Calculated properties

At the r2SCAN meta-GGA level, SrPdSn$_2$Si (I4mm, #107) shows a density of states at the Fermi energy including spin-orbit interaction of 0.30 per eV per atom.
According to r2SCAN meta-GGA, Hf$_4$Mn$_2$In$_5$ (P2/m, #10) has a density of states at the Fermi energy including spin-orbit interaction of 0.47 per eV per atom.
According to r2SCAN meta-GGA, Sr$_2$RhPt$_3$Zn$_4$ (P-4m2, #115) has a density of states at the Fermi energy including spin-orbit interaction of 0.31 per eV per atom.
At the r2SCAN+rVV10 level, Pb$_2$Sn$_3$Se$_6$ (C2/m, #12) shows a density of states at the Fermi energy including spin-orbit interaction of 0.15 per eV per atom.